Computed values

pristine α-Al$_2$O$_3$(0001), surface Al atom (bonded to 3 O, and to N of the adsorbate; 0.3 Å above the adsorbate-free surface's top heavy atom; one of 3 alike) beside intact adsorbed Zr(NMe2)4, coverage 0.73 per nm²; HSE06 ΔSCF on r2SCAN+rVV10 geometries (remark: its lab check passed, but had no case like this; its calibration, in a metal, may not carry over); core-level Al 2p3/2 binding energy (from the vacuum level of the adsorbate-free surface, calibrated to one measured line): 77.98 eV